Calculated properties

1. CrHgO6Po (C2/c): DFT (r2SCAN) mean net atomic charge of Hg from Bader analysis 1.07 e, mean net atomic charge of Cr from Bader analysis 2.21 e, mean net atomic charge of Po from Bader analysis 2.51 e, mean net atomic charge of O from Bader analysis -0.97 e
2. AgHfIn (Cmcm): DFT (r2SCAN) mean net atomic charge of Hf from Bader analysis 1.07 e, mean net atomic charge of Ag from Bader analysis -0.68 e, mean net atomic charge of In from Bader analysis -0.39 e
3. K2SnTa6Br18 (R-3): r²SCAN+rVV10 mean net atomic charge of K from Bader analysis 0.88 e, mean net atomic charge of Sn from Bader analysis 1.22 e, mean net atomic charge of Ta from Bader analysis 1.27 e, mean net atomic charge of Br from Bader analysis -0.59 e
4. Y5PdSb2 (Pnma): r²SCAN+rVV10 mean net atomic charge of Y from Bader analysis 1.39 e, mean net atomic charge of Pd from Bader analysis -2.77 e, mean net atomic charge of Sb from Bader analysis -2.09 e
5. Sr2Ni4Sn3Ge (P-4m2): DFT (r2SCAN) mean net atomic charge of Sr from Bader analysis 1.38 e, mean net atomic charge of Ni from Bader analysis -0.50 e, mean net atomic charge of Sn from Bader analysis -0.13 e, mean net atomic charge of Ge from Bader analysis -0.35 e
6. SrPt3As (I4mm): DFT (r2SCAN) mean net atomic charge of Sr from Bader analysis 1.43 e, mean net atomic charge of Pt from Bader analysis -0.53 e, mean net atomic charge of As from Bader analysis 0.16 e
7. CeCsSe4Si (P212121): r²SCAN+rVV10 mean net atomic charge of Cs from Bader analysis 0.82 e, mean net atomic charge of Ce from Bader analysis 1.84 e, mean net atomic charge of Si from Bader analysis 2.25 e, mean net atomic charge of Se from Bader analysis -1.23 e
8. Ag2Al6Ga3 (R-3m): DFT (r2SCAN) mean net atomic charge of Ag from Bader analysis -0.75 e, mean net atomic charge of Ga from Bader analysis -0.55 e, mean net atomic charge of Al from Bader analysis 0.53 e
9. CuRhRuSi (F-43m): DFT (r2SCAN) mean net atomic charge of Ru from Bader analysis -0.41 e, mean net atomic charge of Rh from Bader analysis -0.56 e, mean net atomic charge of Cu from Bader analysis 0.26 e, mean net atomic charge of Si from Bader analysis 0.71 e
10. AuBr3Fr (I4/mmm): r²SCAN+rVV10 mean net atomic charge of Fr from Bader analysis 0.87 e, mean net atomic charge of Au from Bader analysis 0.38 e, mean net atomic charge of Br from Bader analysis -0.42 e
11. DyInMg (P-62m): DFT (r2SCAN) mean net atomic charge of Dy from Bader analysis 1.37 e, mean net atomic charge of Mg from Bader analysis 1.36 e, mean net atomic charge of In from Bader analysis -2.73 e
12. TlMgSbTe3 (P21/m): r²SCAN+rVV10 mean net atomic charge of Tl from Bader analysis 0.48 e, mean net atomic charge of Mg from Bader analysis 1.59 e, mean net atomic charge of Sb from Bader analysis 0.64 e, mean net atomic charge of Te from Bader analysis -0.90 e
13. BiF5Sn (C2/c): DFT (r2SCAN) mean net atomic charge of Bi from Bader analysis 2.29 e, mean net atomic charge of Sn from Bader analysis 1.63 e, mean net atomic charge of F from Bader analysis -0.78 e
14. Al2Au3Pd (C2/m): DFT (r2SCAN) mean net atomic charge of Pd from Bader analysis -1.65 e, mean net atomic charge of Au from Bader analysis -0.64 e, mean net atomic charge of Al from Bader analysis 1.79 e
15. Ag2CaF8Sn (P2/m): DFT (r2SCAN) mean net atomic charge of Ag from Bader analysis 0.81 e, mean net atomic charge of Ca from Bader analysis 1.72 e, mean net atomic charge of Sn from Bader analysis 2.82 e, mean net atomic charge of F from Bader analysis -0.77 e
16. NaV2AsO8 (C2/m): DFT (r2SCAN) mean net atomic charge of Na from Bader analysis 0.91 e, mean net atomic charge of V from Bader analysis 2.28 e, mean net atomic charge of As from Bader analysis 2.98 e, mean net atomic charge of O from Bader analysis -1.05 e
17. MnNi2V (P4/mmm): DFT (r2SCAN) mean net atomic charge of V from Bader analysis 0.96 e, mean net atomic charge of Mn from Bader analysis 0.27 e, mean net atomic charge of Ni from Bader analysis -0.61 e
18. Pb3S6U (P21/c): r²SCAN+rVV10 mean net atomic charge of Pb from Bader analysis 1.14 e, mean net atomic charge of U from Bader analysis 2.17 e, mean net atomic charge of S from Bader analysis -0.93 e
19. Cu3Ge (I4/mmm): DFT (r2SCAN) mean net atomic charge of Cu from Bader analysis 0.04 e, mean net atomic charge of Ge from Bader analysis -0.11 e
20. Ruddlesden–Popper Cs2I4Sn: r²SCAN+rVV10 mean net atomic charge of Cs from Bader analysis 0.85 e, mean net atomic charge of Sn from Bader analysis 0.95 e, mean net atomic charge of I from Bader analysis -0.66 e
21. Ba2GeSi3Zn4 (P-4m2): DFT (r2SCAN) mean net atomic charge of Ba from Bader analysis 1.22 e, mean net atomic charge of Zn from Bader analysis 0.06 e, mean net atomic charge of Ge from Bader analysis -0.49 e, mean net atomic charge of Si from Bader analysis -0.73 e
22. BaYAgTe3 (C2/m): r²SCAN+rVV10 mean net atomic charge of Ag from Bader analysis 0.15 e, mean net atomic charge of Ba from Bader analysis 1.40 e, mean net atomic charge of Y from Bader analysis 1.87 e, mean net atomic charge of Te from Bader analysis -1.14 e
23. Ca2PaSb4Y (P2/m): r²SCAN+rVV10 mean net atomic charge of Ca from Bader analysis 1.42 e, mean net atomic charge of Y from Bader analysis 1.75 e, mean net atomic charge of Pa from Bader analysis 1.72 e, mean net atomic charge of Sb from Bader analysis -1.58 e
24. Au2GaZn2 (Pmmn): DFT (r2SCAN) mean net atomic charge of Au from Bader analysis -0.84 e, mean net atomic charge of Zn from Bader analysis 0.54 e, mean net atomic charge of Ga from Bader analysis 0.61 e
25. Au3InSc2 (P-3m1): DFT (r2SCAN) mean net atomic charge of Sc from Bader analysis 1.66 e, mean net atomic charge of Au from Bader analysis -1.25 e, mean net atomic charge of In from Bader analysis 0.43 e
26. BiCsO8Se2 (R-3): DFT (r2SCAN) mean net atomic charge of Cs from Bader analysis 0.92 e, mean net atomic charge of Bi from Bader analysis 2.17 e, mean net atomic charge of Se from Bader analysis 2.96 e, mean net atomic charge of O from Bader analysis -1.13 e
27. Br6CrIr (C2): r²SCAN+U+rVV10 mean net atomic charge of Cr from Bader analysis 1.47 e, mean net atomic charge of Ir from Bader analysis 0.69 e, mean net atomic charge of Br from Bader analysis -0.36 e
28. Sr2Pt2Si (C2/c): DFT (r2SCAN) mean net atomic charge of Sr from Bader analysis 1.35 e, mean net atomic charge of Pt from Bader analysis -1.45 e, mean net atomic charge of Si from Bader analysis 0.21 e
29. FeCl3 (P312): r²SCAN+U+rVV10 mean net atomic charge of Fe from Bader analysis 1.68 e, mean net atomic charge of Cl from Bader analysis -0.56 e
30. Cl6In2MnTl2 (C2/m): r²SCAN+U+rVV10 mean net atomic charge of Tl from Bader analysis 0.73 e, mean net atomic charge of Mn from Bader analysis 1.46 e, mean net atomic charge of In from Bader analysis 0.77 e, mean net atomic charge of Cl from Bader analysis -0.74 e
31. Sc2Nb3Si4 (P21/c): DFT (r2SCAN) mean net atomic charge of Sc from Bader analysis 1.52 e, mean net atomic charge of Nb from Bader analysis 0.75 e, mean net atomic charge of Si from Bader analysis -1.32 e
32. Cu5ZnGe (C2/c): DFT (r2SCAN) mean net atomic charge of Cu from Bader analysis -0.04 e, mean net atomic charge of Zn from Bader analysis 0.22 e, mean net atomic charge of Ge from Bader analysis -0.03 e